First-principles data

Task: estimate the RPBE ΔSCF on r2SCAN+rVV10 geometries result for a surface W atom (bonded to H and 10 W, and to C and Hf of the adsorbate; 0.1 Å above the adsorbate-free surface's top heavy atom; one of 3 alike) beside reacted HfCp2Me2 (split into C10H10Hf (on W) and 2 × CH3 (on W)) on bare W(110) (coverage 0.88 per nm²) (remark: its lab check passed, but had no case like this; other products may be lower).
Answer: W 4f7/2 binding energy (referenced to the Fermi level, calibrated to one measured line) 31.20 eV and binding energy offset of the tungsten 4f7/2 photoemission peak from the substrate's own peak -0.19 eV